According to r2SCAN, manganese on the aluminum sublattice at the (113)[1-10] symmetric tilt CSL boundary (Σ = 11) in the L1_2 phase of Al<sub>3</sub>Sc (Al substitutional site, 1.4 Å off the boundary plane, 1 solute/1.11 nm²) (remark: not checked against measurements) has a segregation energy from a substitutional site in bulk Al3Sc (negative if bound) of 0.01 eV.